[r²SCAN+rVV10] SbTeSe₄ (P2/m, monoclinic): shortest Sb–Se bond length = 2.79 Å, shortest Te–Se bond length = 2.80 Å
[r2SCAN meta-GGA] V₂AlC MAX phase(101̄1) surface (P6₃/mmc, hexagonal), C-terminated, with Al beneath: E_vac − EF = 4.7 eV
[r2SCAN meta-GGA] La₃InO₆(100) surface (Cmc2₁, orthorhombic), terminated by a half-occupied layer of O, with La, a half-occupied layer of O and LaInO₂ beneath: O surface-atom displacement along the outward normal, referenced to the slab center = -1.08 Å
[r²SCAN+rVV10 with HSE06 band edges] Bi₄Se₃S₃ (Pmc2₁, orthorhombic), point defect Vac_{S}, Wyckoff site 2b, x = 0.5, y = 0.45, z = 0.27, growth conditions minimizing the defect formation energy (remark: further charges may be stable): E_f(q = +2, EF = E_VBM) = -1.55 eV, E_f(q = 0, EF = E_VBM) = 1.11 eV
[r²SCAN+rVV10 with HSE06 band edges] 2H-MoS₂, point defect Mg_{Mo} (remark: further charges may be stable): ZPL (h⁺ capture at q = -2) = 0.88 eV, E_rel (h⁺ capture at q = -2) = 0.03 eV, emission maximum assuming radiative hole capture by a center of charge -2 = 0.85 eV, FWHM at 300 K of the luminescence from hole capture by a centre of charge -2 = 0.10 eV
[r²SCAN+rVV10 on a learned potential's paths] SbTe (P3̄m1, trigonal), Sb vacancy (Vac_{Sb}) diffusion, path: the easiest: migration barrier Em = 1.69 eV
[r2SCAN meta-GGA] LaAuAl(001) surface (Pnma, orthorhombic), La-terminated, with AuAl beneath: surface energy per unit area = 1.2 J m⁻²
[r2SCAN meta-GGA] α-quartz GeO₂ (P3₁21, trigonal), Hᵢ-Vac_{Ge} associate (remark: v_Ge–H_i can rearrange into a lower defect): metastable (2−/−) double acceptor level above the valence band = 3.14 eV
[r2SCAN meta-GGA] BeSnAsP (I212121), (110) surface, ending in As over BeSn, from the bulk band edges: conduction band minimum below the vacuum level = 4.2 eV
[HSE06 hybrid DFT] hexagonal antiperovskite Ba3SbN (P63/mmc), (10-10) surface, ending in Sb over Ba, from the bulk band edges: IP = 3.4 eV
[r2SCAN meta-GGA] Cu₂IrO₅ (C2/c, monoclinic): total magnetic moment per atom = 0.0 Bohr magnetons per atom
[r²SCAN+rVV10] CuC₅N₂H₅I(110) surface (P1̄, triclinic), I-terminated, with H beneath, from the bulk band edges: IP = 5.0 eV
[r2SCAN meta-GGA] Sc₃RuZn₂(100) surface (P4/mmm, tetragonal), terminated by a half-occupied layer of Sc, with RuZn₂ beneath: Sc surface-atom displacement along the outward normal, referenced to the slab center = -0.16 Å
[r2SCAN meta-GGA] Sc5Bi3S (P63/mcm), (0001) surface, ending in half a plane of Sc2S over Sc3Bi3: surface energy per unit area = 0.8 J m⁻²
[r²SCAN with HSE06 band edges] Mg₆TiO₈ (Fm3̄m, cubic), point defect Vac_{O}, Wyckoff position 24e at (0.23, 0, 0) (remark: further charges may be stable): (+/2+) double donor level above the valence band = 3.01 eV, (+/2+) double donor level below the conduction band = 2.46 eV, (0/+) donor level above the valence band = 4.03 eV, (0/+) donor level below the conduction band = 1.44 eV
[r2SCAN meta-GGA] Ca₅Pd₂In(110) surface (I4/mcm, tetragonal), Pd-terminated, with 2 Ca beneath: E_vac − EF = 3.2 eV